Computed values

compound; space group; theory; result
LiSb4F13; I-4; r2SCAN + spin-orbit coupling; "valence spin splitting 0.00 meV; conduction spin splitting 14 meV"
ZnAl2Se2S2; Pm; r2SCAN + spin-orbit coupling; "valence spin splitting 0.00 meV; conduction spin splitting 0.00 meV; conduction spin splitting coefficient α 0.12 eV Å"
Pd2As2O7; C2/c; r2SCAN + spin-orbit coupling; "valence spin splitting 0.00 meV; valence spin splitting coefficient α 0.00 eV Å; conduction spin splitting 0.00 meV; conduction spin splitting coefficient α 0.00 eV Å"
Na5SnAs3; P21/c; r2SCAN + spin-orbit coupling; "valence spin splitting 0.00 meV; valence spin splitting coefficient α 0.00 eV Å; conduction spin splitting 0.00 meV; conduction spin splitting coefficient α 0.00 eV Å"
Ba3TaN3Cl2; P63cm; r2SCAN + spin-orbit coupling; "valence spin splitting 0.00 meV; valence spin splitting coefficient α 0.07 eV Å; conduction spin splitting 0.00 meV"
C14H11F2N3S; P-1; r2SCAN + spin-orbit coupling; "valence spin splitting 0.00 meV; valence spin splitting coefficient α 0.00 eV Å; conduction spin splitting 0.00 meV; conduction spin splitting coefficient α 0.00 eV Å"
Na3AgH4; Pmn21; r2SCAN + spin-orbit coupling; "valence spin splitting 0.00 meV; conduction spin splitting 16 meV"
FrPd2S3; R-3m; r2SCAN + spin-orbit coupling; "valence spin splitting 0.00 meV; valence spin splitting coefficient α 0.00 eV Å; conduction spin splitting 0.00 meV; conduction spin splitting coefficient α 0.00 eV Å"
Y2SiO4S; Pbcm; r2SCAN + spin-orbit coupling; "valence spin splitting 0.00 meV; valence spin splitting coefficient α 0.00 eV Å; conduction spin splitting 0.00 meV; conduction spin splitting coefficient α 0.00 eV Å"
C14H24Cl2N4O10; P-1; r2SCAN + spin-orbit coupling; "valence spin splitting 0.00 meV; valence spin splitting coefficient α 0.00 eV Å; conduction spin splitting 0.00 meV; conduction spin splitting coefficient α 0.00 eV Å"
K2HfSnS4; P2/m; r2SCAN + spin-orbit coupling; "valence spin splitting 0.00 meV; valence spin splitting coefficient α 0.00 eV Å; conduction spin splitting 0.00 meV; conduction spin splitting coefficient α 0.00 eV Å"
Rb5NaAs2; P63/mmc; r2SCAN + spin-orbit coupling; "valence spin splitting 0.00 meV; valence spin splitting coefficient α 0.00 eV Å; conduction spin splitting 0.00 meV; conduction spin splitting coefficient α 0.00 eV Å"
Tl2AgTaS4; P21/c; r2SCAN + spin-orbit coupling; "valence spin splitting 0.00 meV; valence spin splitting coefficient α 0.00 eV Å; conduction spin splitting 0.00 meV; conduction spin splitting coefficient α 0.00 eV Å"
Bi3SbO7; C2221; r2SCAN + spin-orbit coupling; "valence spin splitting 1 meV; conduction spin splitting 12 meV; conduction spin splitting coefficient α 0.25 eV Å"
C18H14O3; P-1; r2SCAN + spin-orbit coupling; "valence spin splitting 0.00 meV; valence spin splitting coefficient α 0.00 eV Å; conduction spin splitting 0.00 meV; conduction spin splitting coefficient α 0.00 eV Å"
Tl2CaSnO6; R3; r2SCAN + spin-orbit coupling; "valence spin splitting 17 meV; valence spin splitting coefficient α 0.08 eV Å; conduction spin splitting 0.00 meV; conduction spin splitting coefficient α 0.10 eV Å"
Na4BaCl6; Cmcm; r2SCAN + spin-orbit coupling; "valence spin splitting 0.00 meV; valence spin splitting coefficient α 0.00 eV Å; conduction spin splitting 0.00 meV; conduction spin splitting coefficient α 0.00 eV Å"
Tl2Pt(CN)4; P21/c; r2SCAN + spin-orbit coupling; "valence spin splitting 0.00 meV; valence spin splitting coefficient α 0.00 eV Å; conduction spin splitting 0.00 meV; conduction spin splitting coefficient α 0.00 eV Å"
beta-K3AlF6; I4/m; r2SCAN + spin-orbit coupling; "valence spin splitting 0.00 meV; valence spin splitting coefficient α 0.00 eV Å; conduction spin splitting 0.00 meV; conduction spin splitting coefficient α 0.00 eV Å"
CaAlB3O7; Cmme; r2SCAN + spin-orbit coupling; "valence spin splitting 0.00 meV; valence spin splitting coefficient α 0.00 eV Å; conduction spin splitting 0.00 meV; conduction spin splitting coefficient α 0.00 eV Å"
LaScTeO6; P-31c; r2SCAN + spin-orbit coupling; "valence spin splitting 0.00 meV; valence spin splitting coefficient α 0.00 eV Å; conduction spin splitting 0.00 meV; conduction spin splitting coefficient α 0.00 eV Å"
La3As2O7Br; P42/mnm; r2SCAN + spin-orbit coupling; "valence spin splitting 0.00 meV; valence spin splitting coefficient α 0.00 eV Å; conduction spin splitting 0.00 meV; conduction spin splitting coefficient α 0.00 eV Å"
Cs3Rb2NaAs2; P3m1; r2SCAN + spin-orbit coupling; "valence spin splitting 62 meV; conduction spin splitting 0.00 meV"
PbHgI2; R3m; r2SCAN + spin-orbit coupling; "valence spin splitting 0.00 meV; conduction spin splitting 0.00 meV; conduction spin splitting coefficient α 0.07 eV Å"
ThPaSbN2; I4mm; r2SCAN + spin-orbit coupling; "valence spin splitting 38 meV; valence spin splitting coefficient α 0.82 eV Å; conduction spin splitting 91 meV; conduction spin splitting coefficient α 1.3 eV Å"
chiolite Na5Al3F14; -; r2SCAN + spin-orbit coupling; "valence spin splitting 0.00 meV; valence spin splitting coefficient α 0.00 eV Å; conduction spin splitting 0.00 meV; conduction spin splitting coefficient α 0.00 eV Å"
Ba3Al10GeO20; C2/m; r2SCAN + spin-orbit coupling; "valence spin splitting 0.00 meV; valence spin splitting coefficient α 0.00 eV Å; conduction spin splitting 0.00 meV; conduction spin splitting coefficient α 0.00 eV Å"
C7H10N6O8S; P-1; r2SCAN + spin-orbit coupling; "valence spin splitting 0.00 meV; valence spin splitting coefficient α 0.00 eV Å; conduction spin splitting 0.00 meV; conduction spin splitting coefficient α 0.00 eV Å"
AgInBr4; P-42c; r2SCAN + spin-orbit coupling; "valence spin splitting 0.00 meV; valence spin splitting coefficient α 0.06 eV Å; conduction spin splitting 0.00 meV"
Bi3Al5S12; Ia-3d; r2SCAN + spin-orbit coupling; "valence spin splitting 0.00 meV; valence spin splitting coefficient α 0.00 eV Å; conduction spin splitting 0.00 meV; conduction spin splitting coefficient α 0.00 eV Å"
Li2Ti3O7; P21/m; r2SCAN + spin-orbit coupling; "valence spin splitting 0.00 meV; valence spin splitting coefficient α 0.00 eV Å; conduction spin splitting 0.00 meV; conduction spin splitting coefficient α 0.00 eV Å"
C20H12N2O4Pb; P-1; r2SCAN + spin-orbit coupling; "valence spin splitting 0.00 meV; valence spin splitting coefficient α 0.00 eV Å; conduction spin splitting 0.00 meV; conduction spin splitting coefficient α 0.00 eV Å"